DFT results

Within HISS, N on Si's site near the interface of SiO2 on Si(001) (model 2) (located in Si, interface 1 at a distance of 3.1 Å) (remark: one site in one model; the same calculation in HSE06 missed its lab check) is found to have a thermodynamic transition level ε(+1/0) relative to the Si valence band maximum of 0.29 eV and a thermodynamic transition level ε(0/-1) relative to the Si valence band maximum of 1.23 eV.